{"formula": "Ag3PSe4", "sg": "P-43m", "xc": "DFT-LDA", "average DOS within approximately ±0.2 eV of the Fermi level [states/eV per atom]": 0.222}
{"formula": "Ta3W2Co", "sg": "P4/mmm", "xc": "WC", "average DOS within approximately ±0.2 eV of the Fermi level [states/eV per atom]": 0.852}
{"formula": "TiNi", "sg": "Pmma", "case": "on the lattice of TiPd", "xc": "TM", "average DOS within approximately ±0.2 eV of the Fermi level [states/eV per atom]": 1.234, "Fermi-surface average of v_F [10⁵ m/s]": 2.522}
{"formula": "CsCl-type cobalt monosilicide", "sg": "Pm-3m", "case": "[001] axis strained uniaxially by -0.5%", "xc": "MS0", "average DOS within approximately ±0.2 eV of the Fermi level [states/eV per atom]": 0.125, "spin polarization ratio near the Fermi energy [%]": 42.69, "maximum site-projected spin moment [μ_B]": 0.964, "energy difference ΔE with respect to the unstrained lattice [meV/atom]": 0.178, "uniaxial normal stress (compression negative) [GPa]": -1.194}
{"formula": "V6RhSi", "sg": "Pm-3", "xc": "HISS", "average DOS within approximately ±0.2 eV of the Fermi level [states/eV per atom]": 0.627}
{"formula": "SrPdP", "sg": "P63/mmc", "xc": "optB88-vdW", "average DOS within approximately ±0.2 eV of the Fermi level [states/eV per atom]": 0.641}
{"formula": "MoRh2Cu", "sg": "I4/mmm", "xc": "optB86b-vdW", "average DOS within approximately ±0.2 eV of the Fermi level [states/eV per atom]": 0.586, "Fermi-surface average of v_F [10⁵ m/s]": 4.730}
{"formula": "TaNb3PN3", "sg": "Cm", "xc": "DFT-LDA", "average DOS within approximately ±0.2 eV of the Fermi level [states/eV per atom]": 0.064}
{"formula": "ordered PbSi0.5Ge1.5", "sg": "Cm", "case": "cell parameters taken from Sn2SiGe3", "xc": "r2SCAN meta-GGA", "average DOS within approximately ±0.2 eV of the Fermi level [states/eV per atom]": 0.058}
{"formula": "VMoN", "sg": "P4/nmm", "case": "cell parameters taken from TaMoN", "xc": "HSE06 hybrid DFT", "average DOS within approximately ±0.2 eV of the Fermi level [states/eV per atom]": 0.459}
{"formula": "Ti2PtPd", "sg": "P4/mmm", "xc": "GGA-PBEsol", "average DOS within approximately ±0.2 eV of the Fermi level [states/eV per atom]": 1.083, "Fermi-surface average of v_F [10⁵ m/s]": 3.844, "G_VRH [GPa]": 78.82, "VRH Young's modulus [GPa]": 208.6, "elastic stiffness coefficient c11 [GPa]": 251.2, "elastic stiffness coefficient c12 [GPa]": 170.2}
{"formula": "Hg4OTe3", "sg": "P3m1", "xc": "vdW-DF2", "average DOS within approximately ±0.2 eV of the Fermi level [states/eV per atom]": 0.234}
{"formula": "Li2BaSbP", "sg": "I4mm", "case": "on the lattice of Li2BaAsP", "xc": "DFT-LDA", "average DOS within approximately ±0.2 eV of the Fermi level [states/eV per atom]": 0.119}
{"formula": "NbAlCo4", "sg": "F-43m", "xc": "LDA (VWN)", "average DOS within approximately ±0.2 eV of the Fermi level [states/eV per atom]": 1.221}
{"formula": "ZrMg2Ga", "sg": "I4/mmm", "case": "cell parameters taken from ZrIn2Ga", "xc": "r2SCAN+D3(BJ)-ATM", "average DOS within approximately ±0.2 eV of the Fermi level [states/eV per atom]": 0.980, "Fermi-surface average of v_F [10⁵ m/s]": 3.373}
{"formula": "TaPt2", "sg": "Cmcm", "case": "[100] axis strained uniaxially by +0.75%", "xc": "HSE06 hybrid DFT", "average DOS within approximately ±0.2 eV of the Fermi level [states/eV per atom]": 0.278, "energy difference ΔE with respect to the unstrained lattice [meV/atom]": 0.969, "uniaxial normal stress (compression negative) [GPa]": 2.753}